Computed values

SiO2 on Si(001), Si dangling bond (backed by three Si, a centre of the Pb family) near the interface, 0.9 Å into the Si from interface 1, total charge -1, reaction: Si-H + H in a bond of the channel → bare Si + H2 by HSE06 (remark: one path at one site in one model; the bonds that change differ from those named; the reactants have a lower arrangement; this method missed its lab check) => energy of the initial state relative to the neutral dangling bond alone, H2 in the gas and an electron at the conduction edge of Si 0.07 eV
silicon dangling bond with one oxygen and two silicon neighbors close to the interface of a HfO₂/SiO₂ bilayer on Si(001) (model 2), 0.5 Å into the Si from interface 1, the upper (001) face of Si against SiO2, total charge -1, reaction: Si-H + H in a bond of the channel → bare Si + H2 by HISS (remark: one path at one site in one model; the bonds that change differ from those named; an end point may not be fully relaxed; the reactants have a lower arrangement; the same calculation in HSE06 missed its lab check) => energy of the initial state relative to the neutral dangling bond alone, H2 in the gas and an electron at the conduction edge of Si -0.13 eV